ωB97M-V/SMD//B3LYP-D4 gives the first transition state in the aqueous cleavage of the Ge-O bond of Ge(OH)3-OSiH3 (a cluster model of SiGe's oxide) by acid hydrolysis with H3O⁺ (no further explicit waters, etchant at 1 mol/L, associative path; at this point: Ge-O forms and H transfer) a Wiberg bond index of the Ge–O bond to the leaving group of 0.47, an IAO charge on the central Ge atom of 1.79 e, a leaving-oxygen IAO charge of -0.78 e and a bond order (Wiberg) of the nascent Ge–O bond of 0.23.